First-principles data

DFT-r2SCAN run on amorphous-phase InGaZnO4, interstitial H (charge 0; as H on metal; nearest metals Zn at 1.7 Å, Zn at 2.0 Å, Ga at 2.7 Å, Zn at 2.9 Å and In at 3.2 Å) (remark: not checked against measurements; a learned potential made the glass; this form is never the stable one in HSE06) finished: standard deviation of the whole ESR pattern from In, Ga and H hyperfine splittings = 16.5 mT, standard deviation of the whole ESR pattern from In, Ga and H hyperfine splittings (without the nucleus that adds most) = 4.7 mT, participation ratio of the spin (as a share of a cell of about 170 atoms) = 0.036